Calculated properties

Formula & Space group & System & Method & Remark & Result \\
\hline
Si–H bond of SiH2(GeH3)–H, a SiGe cluster model, cleaved by water with H3PO4 assisting, in water & - & 3 further explicit waters, etchant at 1 mol/L, direct path with no adduct & r2SCAN-D4/SMD//B3LYP-D4 & this method missed its lab check; the change with temperature is unreliable & log₁₀(k_TST/s⁻¹) per bond (80 °C, [etchant] = 1 M) -6.3; log₁₀(k_TST/s⁻¹) per bond (160 °C, [etchant] = 1 M) -4.5 \\
the gas-phase dissociative ionization e⁻ + Zr(GeH3)(NMe2)3 → Zr(NMe2)3⁺ + GeH3 + 2 e⁻ & - & - & B2GP-PLYP-D3(BJ)//ωB97X-D3(BJ) & not checked against measurements & thermochemical reaction threshold ΔE(0 K) 8.15 eV \\
amorphous In-Ga oxide (In:Ga = 1:5) & - & Ga atom (bonded to 4 O; 3.68 Å from the defect) at an O vacancy (charge 0; the missing O was bonded to 3 Ga; nearest metals Ga at 1.4 Å, Ga at 1.8 Å, Ga at 2.2 Å, Ga at 3.4 Å and Ga at 3.4 Å) & r²SCAN & not checked against measurements; a learned potential made the glass; with the core hole its sign may differ & Ga 1s binding energy shift without final-state effects, relative to the Ga average in the defect-free film 0.10 eV; initial-state Ga 1s core-level binding energy shift relative to the same atom in the defect-free structure 0.08 eV \\
(0001)-oriented α-quartz (SiO2) with 9.7 × 10¹⁴ geminal surface hydroxyls per cm² & - & etch step (*O)SiF3 + FNO(g) → *ONO + SiF4(g) (FNO breaking the last Si-O back bond; once the site has reacted with 1 HF), 1.44 nm² cell & HSE06-D3(BJ)//r2SCAN+rVV10 with a CCSD(T) cluster correction & r2SCAN+rVV10 missed its lab check on barriers; a lower path may exist & barrier from an intermediate, ΔE_a 1.10 eV; E(TS) − E(separated reactants) 0.78 eV; backward barrier from the surface-bound products 0.92 eV; overall activation energy (maximum energy rise from any state to any later state, desorption included) 1.10 eV \\
Zr adatom at a close-packed Pt(100) step & - & - & r2SCAN+rVV10 & this method missed its lab check on metal adatoms; the program warned about an electronic state; one such structure, met by chance & atomic adsorption energy with respect to the isolated atom, once incorporated into or reconstructing the surface -9.900 eV \\
Ge(100)-(2×1), with one H on each dimer atom & - & band of the bend of GeH bonded to three Ge (2 modes per cell) at the reacting site after the step Ge-H* + HfCl4 → Ge-HfCl3* + HCl, 1.3 nm² cell & rev-vdW-DF2 & not checked against measurements; the product may have lower forms & integrated IR absorption intensity per cell, polarised along the surface normal 0.8 km/mol \\
wurtzite aluminum nitride & - & technetium on the aluminum site, net spin 1 μB at charge +1 and 0 μB at charge 0 & HSE06 & from an extrapolated curve; such barriers missed their lab check, and real ones can be far lower & classical h⁺ capture barrier (CCD curve crossing, q_initial = 0) 1.72 eV \\
deposition of iridium on Ir(211) by thermal ALD cycles of Ir(CF3COCHCOCF3)(CO)2/O2/H2 & - & doses: 10 Pa for 2 s then 100 Pa for 10 s then 100 Pa for 10 s, with 5 s purges, hfac: hexafluoroacetylacetonate & a mean-field microkinetic model on optB88-vdW//rev-vdW-DF2 (worse than guessing on published processes) & this model missed its lab check; every site acts as a step edge in the model; the precursor already loosens a ligand as it lands; the model has no sink for the precursor's carbon, so any that stays limits growth; no growth of Ir, with solid C favoured; that may be false, as this functional puts deposition too far uphill & net Ir atom uptake per ALD cycle at 100 °C 0.00 atoms/nm² \\
amorphous mixed oxide of indium, gallium and zinc in the atomic proportions 1:3:6 & - & H on metal at interstitial H (charge -1) & r²SCAN & such values missed their lab check, which had only other elements; a learned potential made the glass; some sites include a lasting rearrangement of the glass; most sites probably have a lower form & absolute ²H quadrupole coupling constant C_Q, averaged over 32 sites 0.059 MHz; magnitude of the ²H NQCC C_Q, lowest of 32 sites 0.037 MHz; max. absolute ²H QCC (C_Q, 32 sites) 0.077 MHz; 1σ variation over 32 sites in the unsigned ²H NMR quadrupolar coupling C_Q 0.013 MHz; mean abs(C_Q) of ²H over 6 sites coordinated by 1 Ga and 1 Zn 0.060 MHz; mean abs(C_Q) of ²H over 4 sites coordinated by 1 In and 1 Zn 0.066 MHz \\
hexagonal ruthenium (Ru) & P63/mmc, #194 & interstitial nitrogen atom paired with a substitutional phosphorus atom on the ruthenium site, 96-site supercell & RPBE on rescaled r2SCAN geometries & not checked against measurements; the interaction reaches far, so further shells and periodic images may matter; only an order of magnitude, with no vibrational entropy & log₁₀ K_pair at 100 °C (dilute-limit equilibrium ratio of pair concentration to the product of isolated-solute concentrations, all per host atom) 14.9; log₁₀ K_pair at 400 °C (dilute-limit equilibrium ratio of pair concentration to the product of isolated-solute concentrations, all per host atom) 8.4 \\
F-43m GaSb with [Se_Sb] = 1.1×10²¹ cm⁻³ (6.25% of Sb sites) & - & periodic array of neutral dopants, at the undoped r2SCAN+rVV10 lattice, no spin-orbit coupling & r²SCAN & the same calculation in HSE06 missed its lab check; the mass is rough, as the band is strongly mixed; the sampled k-points may miss some valleys & optical (conductivity) effective mass of electrons 0.221 m_0; plasma energy E_p without background dielectric screening 2.62 eV \\
bixbyite indium oxide & - & nitrogen on the oxygen site, charge +2, spin 1/2, about C1 symmetry, nucleus: In with 5 O at 2.09 to 2.21 Å and 1 N at 2.32 Å, 2.32 Å from the atom with the most spin & HSE06 & the isotropic part lacks core polarization & A_iso(¹¹⁵In) -219 MHz; anisotropic ¹¹⁵In hyperfine interaction constant b (A∥ = a + 2b) 13.2 MHz \\